{"compound": "xifengite (Fe5Si3)", "system": "(0001) surface plane", "method": "RPBE", "RPBE adsorption energy of N [eV]": 0.23}
{"compound": "Ba2Cu5Si4", "space_group": "#12", "system": "(001) surface plane", "method": "RPBE", "RPBE adsorption energy of N [eV]": -0.17}
{"compound": "Sc2CoGa8", "space_group": "#123", "system": "(113) surface plane", "method": "RPBE", "RPBE adsorption energy of N [eV]": -0.18}
{"compound": "Y5Ge4", "space_group": "#64", "system": "(001) surface plane", "method": "RPBE", "RPBE adsorption energy of N [eV]": -1.47}
{"compound": "Ta2RhH2", "space_group": "#139", "system": "(103) surface plane", "method": "RPBE", "RPBE adsorption energy of N [eV]": -1.67}
{"compound": "La2PdGa3", "space_group": "Cm", "system": "(20-1) surface", "method": "RPBE", "RPBE adsorption energy of N [eV]": -1.05}
{"compound": "MgMnGe", "space_group": "#129", "system": "(001) surface plane", "method": "RPBE", "RPBE adsorption energy of N [eV]": 0.94}
{"compound": "Mg17Al11Sn", "space_group": "Cm", "system": "(110) surface", "method": "RPBE", "RPBE adsorption energy of N [eV]": -0.66}
{"compound": "TiGaSi", "space_group": "#63", "system": "(010) surface plane", "method": "RPBE", "RPBE adsorption energy of N [eV]": -0.65}
{"compound": "L12 YIn3", "system": "(111) surface plane", "method": "RPBE", "RPBE adsorption energy of N [eV]": 0.50}
{"compound": "SmCoAsO", "space_group": "#129", "system": "(001) surface plane", "method": "RPBE", "RPBE adsorption energy of N [eV]": -1.12}
{"compound": "Sc4Sb3Se", "space_group": "R-3m", "system": "(01-18) surface", "method": "RPBE", "RPBE adsorption energy of N [eV]": 0.39}
{"compound": "Fe5Co2", "space_group": "#166", "system": "(11-20) surface plane", "method": "RPBE", "RPBE adsorption energy of N [eV]": -0.59}
{"compound": "Cu15Ge4", "space_group": "#220", "system": "(111) surface plane", "method": "RPBE", "RPBE adsorption energy of N [eV]": 1.41}
{"compound": "La2PSe", "space_group": "R-3m", "system": "(10-14) surface", "method": "RPBE", "RPBE adsorption energy of N [eV]": 0.15}
{"compound": "YSi3", "space_group": "#139", "method": "RPBE", "RPBE adsorption energy of N [eV]": -0.55}
{"compound": "ZrMoGe", "space_group": "Pnma", "system": "(210) surface", "method": "RPBE", "RPBE adsorption energy of N [eV]": -1.65}
{"compound": "Zr2NiP", "space_group": "#11", "system": "(012) surface plane", "method": "RPBE", "RPBE adsorption energy of N [eV]": -1.71, "RPBE adsorption energy of O [eV]": -2.14, "RPBE adsorption energy difference E_ads(N) − E_ads(O) [eV]": 0.43}
{"compound": "KZr12Te16", "space_group": "#2", "method": "RPBE", "RPBE adsorption energy of N [eV]": -2.42}
{"compound": "Cu2HfSn", "space_group": "#225", "system": "(110) surface plane", "method": "RPBE", "RPBE adsorption energy of N [eV]": -1.71}
{"compound": "BaSi", "space_group": "Cmcm", "system": "(010) surface", "method": "RPBE", "RPBE adsorption energy of N [eV]": -0.33}
{"compound": "Er2PdGa3", "space_group": "#8", "system": "(20-1) surface plane", "method": "RPBE", "RPBE adsorption energy of N [eV]": -1.08}
{"compound": "NdRh3Sb2", "space_group": "#12", "method": "RPBE", "RPBE adsorption energy of N [eV]": 0.15}
{"compound": "Mn6BP", "space_group": "C2", "system": "(20-1) surface", "method": "RPBE", "RPBE adsorption energy of N [eV]": -0.56}
{"compound": "RbNpO3", "space_group": "#221", "system": "(100) surface plane", "method": "RPBE", "RPBE adsorption energy of N [eV]": 4.69}
{"compound": "hexagonal Mn3Sn", "system": "(10-10) surface plane", "method": "RPBE", "RPBE adsorption energy of N [eV]": -1.21}
{"compound": "Mn5Co6Al", "space_group": "#65", "system": "(100) surface plane, slab: large", "method": "RPBE", "RPBE adsorption energy of N [eV]": -1.00, "RPBE adsorption energy of O [eV]": -0.91, "RPBE adsorption energy difference E_ads(N) − E_ads(O) [eV]": -0.085}
{"compound": "SrPtSn", "space_group": "Pnma", "system": "(101) surface", "method": "RPBE", "RPBE adsorption energy of N [eV]": 0.82}
{"compound": "ErCoGa", "space_group": "#62", "system": "(101) surface plane", "method": "RPBE", "RPBE adsorption energy of N [eV]": -0.91}
{"compound": "rhombohedral Y2Fe17", "system": "(10-11) surface plane", "method": "RPBE", "RPBE adsorption energy of N [eV]": -0.87}
{"compound": "Zr2Co2Zn", "space_group": "#71", "system": "(112) surface plane", "method": "RPBE", "RPBE adsorption energy of N [eV]": -1.21}
{"compound": "ScZr2Ni", "space_group": "#63", "system": "(010) surface plane", "method": "RPBE", "RPBE adsorption energy of N [eV]": -2.57}